DFT results

Rb3TlCr2Br9 (space group P-3m1) was studied in r2SCAN+U+rVV10, where its magnitude of the spin contribution to the chromium magnetic moment in the presence of SOC equals 3.28 μB.
Ba2InPuO6 (space group P-1) was studied in DFT (r2SCAN), where its magnitude of the spin contribution to the plutonium magnetic moment in the presence of SOC equals 2.55 μB and its net spin moment with SOC equals 2.83 μB per formula unit.
Within r2SCAN+U, Sr2CrTaO6 (space group I4/m) is found to have a magnitude of the spin contribution to the chromium magnetic moment in the presence of SOC of 2.38 μB.
Within DFT (r2SCAN), Pb2ReO5 (space group P2/c) is found to have a magnitude of the spin contribution to the rhenium magnetic moment in the presence of SOC of 0.31 μB.
Within DFT (r2SCAN), Cs2Cu3HgF12 (space group C2/m) is found to have a magnitude of the spin contribution to the copper magnetic moment in the presence of SOC of 1.04 μB and a net spin moment with SOC of 1.50 μB per formula unit.
Tl2CuMnBr5 (space group Cmc21) was studied in r2SCAN+U+rVV10, where its magnitude of the spin contribution to the manganese magnetic moment in the presence of SOC equals 4.55 μB.
Within r2SCAN+rVV10, PdUSe4 (space group P2/m) is found to have a magnitude of the spin contribution to the uranium magnetic moment in the presence of SOC of 1.25 μB.
Ti4VIr3 (space group I4/mmm) was studied in DFT (r2SCAN), where its magnitude of the spin contribution to the vanadium magnetic moment in the presence of SOC equals 0.39 μB.
K3Ba2PuO6 (space group C2/m) was studied in DFT (r2SCAN), where its magnitude of the spin contribution to the plutonium magnetic moment in the presence of SOC equals 2.59 μB.
Mn2PtS6 (space group C2/m) was studied in r2SCAN+rVV10, where its magnitude of the spin contribution to the manganese magnetic moment in the presence of SOC equals 3.02 μB.
Within DFT (r2SCAN), Na3PuTi2S6 (space group C2/m) is found to have a magnitude of the spin contribution to the plutonium magnetic moment in the presence of SOC of 4.36 μB, a magnitude of the spin contribution to the titanium magnetic moment in the presence of SOC of 0.87 μB and a net spin moment with SOC of 6.83 μB per formula unit.
TlBiVI6 (space group P312) was studied in r2SCAN+U+rVV10, where its magnitude of the spin contribution to the vanadium magnetic moment in the presence of SOC equals 2.68 μB.
Ni3Au3Te8 (space group R-3m) was studied in r2SCAN+rVV10, where its magnitude of the spin contribution to the nickel magnetic moment in the presence of SOC equals 0.18 μB.
CaPa2F11 (space group Ibam) was studied in DFT (r2SCAN), where its magnitude of the spin contribution to the protactinium magnetic moment in the presence of SOC equals 0.33 μB and its net spin moment with SOC equals 0.84 μB per formula unit.
Tl-1212 TlBa2YCu2O7 was studied in r2SCAN+U, where its magnitude of the spin contribution to the copper magnetic moment in the presence of SOC equals 0.58 μB.
NaPuO(PO4) (space group C2/c) was studied in r2SCAN+U, where its magnitude of the spin contribution to the plutonium magnetic moment in the presence of SOC equals 3.30 μB and its net spin moment with SOC equals 3.84 μB per formula unit.
TlGdSiSe4 (space group P21) was studied in r2SCAN+rVV10, where its magnitude of the spin contribution to the gadolinium magnetic moment in the presence of SOC equals 6.98 μB.
K3Re2NCl10 (space group I4/mmm) was studied in r2SCAN+rVV10, where its magnitude of the spin contribution to the rhenium magnetic moment in the presence of SOC equals 0.76 μB and its magnitude of the spin contribution to the nitrogen magnetic moment in the presence of SOC equals 0.27 μB.
CdNpF6 (space group R-3) was studied in DFT (r2SCAN), where its magnitude of the spin contribution to the neptunium magnetic moment in the presence of SOC equals 2.45 μB and its net spin moment with SOC equals 2.87 μB per formula unit.
Within DFT (r2SCAN), Ba2SnRuO6 (space group Fm-3m) is found to have a magnitude of the spin contribution to the ruthenium magnetic moment in the presence of SOC of 1.10 μB.
Li2CaNpBr8 (space group P-1) was studied in r2SCAN+U, where its magnitude of the spin contribution to the neptunium magnetic moment in the presence of SOC equals 2.83 μB and its net spin moment with SOC equals 2.88 μB per formula unit.
pyrochlore Hg2Ni2SF6 was studied in r2SCAN+U, where its magnitude of the spin contribution to the nickel magnetic moment in the presence of SOC equals 1.76 μB.
Within DFT (r2SCAN), Eu2Pt2In (space group C2/c) is found to have a magnitude of the spin contribution to the europium magnetic moment in the presence of SOC of 6.74 μB and a net spin moment with SOC of 14.01 μB per formula unit.
Within DFT (r2SCAN), YIr2O6 (space group P-31m) is found to have a magnitude of the spin contribution to the iridium magnetic moment in the presence of SOC of 0.54 μB and a magnitude of the spin contribution to the oxygen magnetic moment in the presence of SOC of 0.14 μB.
Within r2SCAN+U, FeInTeO6 (space group P42nm) is found to have a magnitude of the spin contribution to the iron magnetic moment in the presence of SOC of 4.05 μB.
VPd12Bi3 (space group P4/mmm) was studied in DFT (r2SCAN), where its magnitude of the spin contribution to the vanadium magnetic moment in the presence of SOC equals 1.87 μB and its net spin moment with SOC equals 2.16 μB per formula unit.
CaEuAu2Ge2 (space group Imm2) was studied in DFT (r2SCAN), where its magnitude of the spin contribution to the europium magnetic moment in the presence of SOC equals 6.78 μB and its net spin moment with SOC equals 7.13 μB per formula unit.
Within r2SCAN+U, PuNbO4 (space group C2/c) is found to have a magnitude of the spin contribution to the plutonium magnetic moment in the presence of SOC of 4.28 μB.
YbTcSi2O7 (space group C2) was studied in DFT (r2SCAN), where its magnitude of the spin contribution to the ytterbium magnetic moment in the presence of SOC equals 0.45 μB and its magnitude of the spin contribution to the technetium magnetic moment in the presence of SOC equals 1.43 μB.
Within DFT (r2SCAN), Cr2RhIr (space group Pmmm) is found to have a magnitude of the spin contribution to the chromium magnetic moment in the presence of SOC of 2.77 μB.
Within r2SCAN+rVV10, Rb3Li2NpCl9 (space group P-3m1) is found to have a magnitude of the spin contribution to the neptunium magnetic moment in the presence of SOC of 2.70 μB and a net spin moment with SOC of 2.87 μB per formula unit.
CsKPuBr6 (space group P-31c) was studied in r2SCAN+rVV10, where its magnitude of the spin contribution to the plutonium magnetic moment in the presence of SOC equals 3.80 μB and its net spin moment with SOC equals 3.86 μB per formula unit.